Calculated properties

Compound, Symmetry, Theory, Result
SrY3V4O16, P-4m2, DFT-r2SCAN, incompressibility 121 GPa
ErCuW2O8, P2/c, DFT-r2SCAN, avg. Bader vol. (Er) 12.6 Å3; avg. Bader vol. (Cu) 11.0 Å3; avg. Bader vol. (W) 9.1 Å3; avg. Bader vol. (O) 12.8 Å3
Sr2FeUO6, P21/c, r2SCAN+U, elastic modulus c11 179 GPa; elastic modulus c12 85.6 GPa; elastic modulus c13 95.1 GPa; elastic modulus c22 153 GPa; elastic modulus c23 89.6 GPa; elastic modulus c33 214 GPa
TlNiIrCl6, P312, r2SCAN+U+rVV10, largest sphere-integrated spin magnetic moment 1.67 μB
Sr2RuAgN, P4/mmm, DFT-r2SCAN, imaginary part of the interband dielectric function at 0.5 eV 22; imaginary part of the interband dielectric function at 0.75 eV 27; imaginary part of the interband dielectric function at 1 eV 23; imaginary part of the interband dielectric function at 1.25 eV 20; imaginary part of the interband dielectric function at 1.5 eV 13; imaginary part of the interband dielectric function at 2 eV 9.4
SrAuIn, P-6m2, DFT-r2SCAN, volume-normalised absorption cross-section of a small spherical particle in water over 400–700 nm 40 μm²/μm³; volume-normalised absorption cross-section of a small spherical particle in water over 700–1350 nm 6.3 μm²/μm³
TiFeCo2, Fm-3m, DFT-r2SCAN, shear modulus 104 GPa; Young's modulus 262 GPa; Poisson's ratio 0.26; crystallographic density D_x 7.46 g cm⁻³; bulk modulus 180 GPa; A_U 0.16
X1-Ho2SiO5, -, DFT-r2SCAN, m_e* 0.70 m₀